Computed values

Task: estimate the ωB97M-V/SMD//B3LYP-D4 result for Ge-H cleavage, Ge(SiH3)3-H cluster for SiGe, OH⁻ with N(CH3)4⁺, aqueous (direct mechanism with no adduct intermediate, 3 additional explicit waters, preformed etchant complex at 1 mol/L) (remark: this method missed its lab check).
Answer: ΔG of the reactant complex vs. separated reactants (25 °C) 29.2 kJ mol⁻¹, Gibbs free energy change from the separated reactants to the bond-cleaved intermediate bearing a new group on the central atom at 25 °C 114.3 kJ mol⁻¹ and Gibbs free energy of the product complex relative to the separated reactants at 25 °C 22.8 kJ mol⁻¹

Q: What does r2SCAN-D4/SMD//B3LYP-D4 give for the Si-Si bond rupture of SiH(OH)-Si under attack by water (with help from H3PO4) in aqueous solution, on an edge of a ten-atom cage of silicon with H caps, as on a (100) face (cluster model) (3 extra explicit H2O, [etchant] = 1 M, associative pathway) (remark: this method missed its lab check)?
A: The ΔG of the reactant complex vs. separated reactants (25 °C) is 5.0 kJ mol⁻¹, the relative Gibbs energy of intermediate 1 (adduct, 25 °C, separated reactants = 0) is 73.4 kJ mol⁻¹, the free energy of the Si–Si cleavage transition state TS2 at 25 °C relative to the reactants at infinite separation is 92.8 kJ mol⁻¹, the Gibbs energy of the 2nd intermediate with respect to the infinitely separated reactants at 25 °C (bond ruptured, new group attached to the centre) is 65.5 kJ mol⁻¹, the Gibbs free energy of TS3 (2 H transfers) relative to the separated reactants at 25 °C is 55.9 kJ mol⁻¹ and the Gibbs free energy of the product complex relative to the separated reactants at 25 °C is -47.2 kJ mol⁻¹.

Q: What does r2SCAN-D4/SMD//B3LYP-D4 give for the aqueous cleavage of the Si-N bond of Si(OH)2F-NHSiH3 (a cluster model of silicon nitride) by H2F3⁻ (3 further explicit waters, etchant at 1 mol/L, associative path) (remark: this method missed its lab check)?
A: The ΔG of the reactant complex vs. separated reactants (25 °C) is -6.9 kJ mol⁻¹, the G_rel of the Si–F bond-forming, H-transfer transition state TS1 (25 °C, zero at separated reactants) is 36.2 kJ mol⁻¹, the Gibbs energy of the addition intermediate at 25 °C measured from the isolated reactants is -17.2 kJ mol⁻¹, the ΔG_TS2 relative to the free reactants (Si-N breaking, T = 25 °C) is -15.2 kJ mol⁻¹ and the Gibbs free energy of the product complex relative to the separated reactants at 25 °C is -51.2 kJ mol⁻¹.

Q: What does ωB97M-V/C-PCM//B3LYP-D4 give for the aqueous-phase F⁻ attack that cleaves the Si–N bond of the SiN_x model cluster Si(NH2)2(OH)-NHSiH3 (no added explicit waters, c(etchant) = 1 mol dm⁻³, via an associative pathway) (remark: this method missed its lab check; with so few waters the separated reactants lie too high, so the etchant seems too reactive)?
A: The ΔG of the reactant complex vs. separated reactants (25 °C) is -25.5 kJ mol⁻¹, the Gibbs free energy change at 25 °C from the separated reactants to transition state 1 (Si-F bond-forming step) is 9.3 kJ mol⁻¹, the Gibbs energy of the addition intermediate at 25 °C measured from the isolated reactants is -26.1 kJ mol⁻¹, the G_rel of transition state 2 (H transfer and Si–N bond rupture, 25 °C, zero at the isolated reactants) is 45.1 kJ mol⁻¹ and the Gibbs free energy of the product complex relative to the separated reactants at 25 °C is -26.0 kJ mol⁻¹.

Q: What does ωB97M-V/C-PCM//B3LYP-D4 give for NH3-assisted hydrolysis of the Si–Ge bond in the SiGe cluster model SiH(OH)2-GeH3 in aqueous solution (3 extra explicit H2O, [etchant] = 1 M, associative pathway) (remark: this method missed its lab check)?
A: The ΔG of the reactant complex vs. separated reactants (25 °C) is 19.6 kJ mol⁻¹, the G_rel of the Si–O bond-forming, H-transfer transition state TS1 (25 °C, zero at separated reactants) is 52.4 kJ mol⁻¹, the relative Gibbs energy of intermediate 1 (adduct, 25 °C, separated reactants = 0) is 41.6 kJ mol⁻¹, the Gibbs energy of the 2nd intermediate with respect to the infinitely separated reactants at 25 °C (bond ruptured, new group attached to the centre) is -7.7 kJ mol⁻¹, the ΔG‡ for H transfer via TS3 measured from the separated reactants at 25 °C is 10.7 kJ mol⁻¹ and the Gibbs free energy of the product complex relative to the separated reactants at 25 °C is -64.5 kJ mol⁻¹.

Task: estimate the ωB97M-V/SMD//B3LYP-D4 result for the aqueous cleavage of the Ge-O bond of Ge(GeH3)3-OH (a cluster model of germanium) by OH⁻ (3 extra explicit H2O, [etchant] = 1 M, associative pathway) (remark: this method missed its lab check).
Answer: ΔG of the reactant complex vs. separated reactants (25 °C) 14.6 kJ mol⁻¹, Gibbs energy of the addition intermediate at 25 °C measured from the isolated reactants 32.4 kJ mol⁻¹, G_rel of transition state 2 (H transfer and Ge–O bond rupture, 25 °C, zero at the isolated reactants) 33.9 kJ mol⁻¹ and Gibbs free energy of the product complex relative to the separated reactants at 25 °C 12.9 kJ mol⁻¹

Q: What does ωB97M-V/C-PCM//B3LYP-D4 give for Si–O bond cleavage in Si(OH)3-OSi(OH)F2 (a cluster model of SiO2) by HF2⁻ in aqueous solution (3 extra explicit H2O, [etchant] = 1 M, associative pathway) (remark: this method missed its lab check)?
A: The ΔG of the reactant complex vs. separated reactants (25 °C) is -5.9 kJ mol⁻¹ and the Gibbs energy of the addition intermediate at 25 °C measured from the isolated reactants is 1.9 kJ mol⁻¹.

Q: What does PBE0-D3(BJ)/SMD//B3LYP-D4 give for the aqueous-phase hydrolysis of the Ge-Si linkage by H3O⁺ in the GeH2(OH)-SiH3 cluster representing SiGe (explicit solvation by 3 extra waters, 1 molar etchant, direct channel, not via an adduct) (remark: this method missed its lab check; probably too high, as the hydronium must stay beside the bond)?
A: The ΔG of the reactant complex vs. separated reactants (25 °C) is 14.2 kJ mol⁻¹, the G(TS) − G(separated reactants) for Ge–O bond making, Ge–Si bond breaking and 4 H transfers at 25 °C is 191.3 kJ mol⁻¹ and the Gibbs free energy of the product complex relative to the separated reactants at 25 °C is 11.6 kJ mol⁻¹.

Task: estimate the DLPNO-CCSD(T)/CBS//B3LYP-D4 plus ωB97M-V/SMD solvation result for the aqueous oxidation of the Si-H bond of SiH(SiH3)(OH)-H (a cluster model of silicon) by HO2⁻ (3 further explicit waters, etchant at 1 mol/L, multistep oxidation) (remark: this method missed its lab check).
Answer: ΔG of the reactant complex vs. separated reactants (25 °C) -9.1 kJ mol⁻¹, Gibbs free energy change at 25 °C from the separated reactants to transition state 1 (Si-O bond-forming step) 20.0 kJ mol⁻¹, Gibbs energy of the addition intermediate at 25 °C measured from the isolated reactants -2.8 kJ mol⁻¹, Gibbs energy at 25 °C of the second activated complex (formation of H–O, scission of Si–H and O–O, transfer of hydrogen) taking the separated reactants as zero 39.6 kJ mol⁻¹ and Gibbs free energy of the product complex relative to the separated reactants at 25 °C -450.3 kJ mol⁻¹

Task: estimate the r2SCAN-D4/SMD//B3LYP-D4 result for the aqueous cleavage of the Zn-O bond of Zn(OH)(H2O)2-OGa(OH)2(H2O) (a cluster model of an oxide of In, Ga, Zn or Sn, such as IGZO or ITO) by H3PO4 (3 further explicit waters, etchant at 1 mol/L, a path on which the metal first binds the new group) (remark: this method missed its lab check; includes the metal's uptake of water; the metal may hold too few waters; forms with a further bridge, which can be much lower, were left out).
Answer: ΔG of the reactant complex vs. separated reactants (25 °C) -63.7 kJ mol⁻¹, Gibbs free energy change at 25 °C from the separated reactants to transition state 1 (Zn-O bond-forming step) -52.3 kJ mol⁻¹, Gibbs free energy of the intermediate (bond intact, new non-water ligand on the metal) relative to the separated reactants at 25 °C -81.5 kJ mol⁻¹ and Gibbs free energy of the product complex relative to the separated reactants at 25 °C -73.1 kJ mol⁻¹

Task: estimate the ωB97M-V/SMD//B3LYP-D4 result for solution-phase (water) cleavage of Si-H in cluster Si(CH3)3-H representing H-rich SiC or SiCO, by OH⁻ (3 extra explicit H2O, [etchant] = 1 M, associative pathway) (remark: this method missed its lab check).
Answer: ΔG of the reactant complex vs. separated reactants (25 °C) 31.9 kJ mol⁻¹, Gibbs free energy change at 25 °C from the separated reactants to transition state 1 (Si-O bond-forming step) 80.4 kJ mol⁻¹, relative Gibbs energy of intermediate 1 (adduct, 25 °C, separated reactants = 0) 70.7 kJ mol⁻¹, ΔG_TS2 relative to the free reactants (Si-H breaking, T = 25 °C) 78.3 kJ mol⁻¹, Gibbs energy of the 2nd intermediate with respect to the infinitely separated reactants at 25 °C (bond ruptured, new group attached to the centre) 31.0 kJ mol⁻¹ and Gibbs free energy of the product complex relative to the separated reactants at 25 °C -71.3 kJ mol⁻¹

Q: What does LC-ωPBE-D3(BJ)/SMD//B3LYP-D4 give for the aqueous cleavage of the Ge-Si bond of Ge(OH)2-Si on an edge of a ten-atom cage cut from silicon and capped with H, as on a (100) face, with Si elsewhere (a cluster model of SiGe) by water (microsolvated by 3 additional waters, in pure water, direct adduct-free channel) (remark: this method missed its lab check)?
A: The ΔG of the reactant complex vs. separated reactants (25 °C) is 4.7 kJ mol⁻¹, the Gibbs free energy change from the separated reactants to the bond-cleaved intermediate bearing a new group on the central atom at 25 °C is 143.6 kJ mol⁻¹, the Gibbs energy ΔG of transition state 2 (transfer of hydrogen) relative to the infinitely separated reactants at 25 °C is 138.2 kJ mol⁻¹ and the Gibbs free energy of the product complex relative to the separated reactants at 25 °C is 21.7 kJ mol⁻¹.